- cubic potassium manganese chloride, (111) biaxial strain, ε = -1%: r2SCAN+rVV10 (remark: doubtful) hole mass (harmonic mean over directions) 1.226 m_e
- Rb2InGaAs2O (space group Cm), 4 GPa: r2SCAN-L (remark: doubtful) hole mass (harmonic mean over directions) 0.454 m_e
- BaMgSn2O6 (barium magnesium tin oxide) (space group R3): DFT-r2SCAN (remark: doubtful: two programs disagree under PBEsol) hole mass (harmonic mean over directions) 2.751 m_e
- Ag3NbO4 (silver niobium oxide) (space group I-42m): DFT-PBEsol (remark: doubtful: the gap is so narrow that the bands may be inverted) hole mass (harmonic mean over directions) 1.631 m_e
- Ca2HgC3N6 (space group C2/m): DFT-r2SCAN hole mass (harmonic mean over directions) 0.923 m_e
- RbAuF6 (rubidium gold fluoride) (space group R-3): DFT-PBEsol hole mass (harmonic mean over directions) 4.538 m_e, shear modulus (Hill average) 7.56 GPa, Young's modulus (Hill average) 19.41 GPa, elastic constant C11 27.63 GPa, elastic constant C12 9.30 GPa
- rock-salt calcium oxide (space group Fm-3m), (110) biaxial strain, ε = -2.4%: GLLB-SC hole mass (harmonic mean over directions) 1.064 m_e
- RbKCu2C4 (rubidium potassium copper carbide) (space group P-4m2): rSCAN (remark: doubtful) hole mass (harmonic mean over directions) 1.117 m_e
- Cu4ScInAl2S4Se4 (space group C2): DFT-PBEsol hole mass (harmonic mean over directions) 0.451 m_e
- RbAgSiBr6 (space group P312): DFT-HSE06 (remark: doubtful) hole mass (harmonic mean over directions) 3.715 m_e
- cubic potassium tantalate, (110) biaxial strain, ε = +1%: r2SCAN-L (remark: doubtful) hole mass (harmonic mean over directions) 1.575 m_e
- SrPtH4 (space group Immm), +3.38% shear strain between [001] and [100]: DFT-PBEsol hole mass (harmonic mean over directions) 0.422 m_e, energy relative to the unstrained cell 0.622 meV/atom, shear stress 0.498 GPa
- BeMg3Te4 (beryllium magnesium telluride) (space group P-4m2): DFT-PBEsol hole mass (harmonic mean over directions) 0.395 m_e
- C5H5ClIN (space group P21/m), -2.25% [001] uniaxial strain, lateral dimensions fixed: r2SCAN+D4 hole mass (harmonic mean over directions) 3.194 m_e
- Pb3Sc2O6 (lead scandium oxide) (space group I4/mmm): DFT-PBEsol hole mass (harmonic mean over directions) 0.845 m_e
- CaAlSbS (space group R3m): TASK (remark: doubtful) hole mass (harmonic mean over directions) 0.306 m_e
- Ga2AlB2N5 (space group R3m), 9 GPa: DFT-r2SCAN hole mass (harmonic mean over directions) 0.733 m_e
- Fr3HBr2 (space group P-3m1): HSEsol (remark: doubtful) hole mass (harmonic mean over directions) 5.739 m_e
- hexagonal Ge2Bi2Te5, (0001) biaxial strain, ε = -1.6%: DFT-r2SCAN hole mass (harmonic mean over directions) 0.138 m_e
- R-niobium pentoxide, +2.4% [001] uniaxial strain, lateral dimensions fixed: DFT-HSE06 (remark: doubtful) hole mass (harmonic mean over directions) 1.926 m_e
- Rb2TiWN4 (rubidium titanium tungsten nitride) (space group I-4), (001) biaxial strain, ε = +1%: DFT-PBEsol hole mass (harmonic mean over directions) 0.678 m_e, energy relative to the unstrained cell 1.024 meV/atom, mean in-plane stress, positive in tension 0.885 GPa
- MgZn2Cl6 (magnesium zinc chloride) (space group C2/m): vdW-DF2 (remark: doubtful) hole mass (harmonic mean over directions) 1.498 m_e
- CsGaTe2 (cesium gallium telluride) (space group Ama2), applied [100]–[001] shear of +2.25%: DFT-r2SCAN hole mass (harmonic mean over directions) 0.921 m_e, energy relative to the unstrained cell 0.004 meV/atom, shear stress 0.007 GPa
- Rb4MoS4 (space group P-43m): WC (remark: doubtful: the gap is so narrow that the bands may be inverted) hole mass (harmonic mean over directions) 2.110 m_e